Computed values

With PBEsol, we obtain for F impurity at the bcc Mo Σ5 (210)[001] symmetric tilt GB (1.13 solute atoms per nm²) (remark: the same calculation in r2SCAN missed its lab check) a ΔE$_{seg}$ of the lowest-energy segregation site vs. the most stable bulk Mo site (negative = favourable) of -2.51 eV.